{"compound": "InGaZnO4 (amorphous, low density, 5.24 g/cm³)", "system": "O atom (bonded to 2 In, 1 Ga and 1 Zn; 3.97 Å from the defect) at interstitial H (charge +1; as a hydroxyl; nearest metals Zn at 2.5 Å, Zn at 2.6 Å, Zn at 2.6 Å, In at 2.7 Å and In at 3.2 Å)", "method": "r2SCAN", "remark": "such values missed their lab check; a learned potential made the glass; includes a lasting rearrangement of the glass", "oxygen-17 quadrupolar coupling C_Q [MHz]": 3.74, "quadrupolar asymmetry parameter ηQ": 0.28}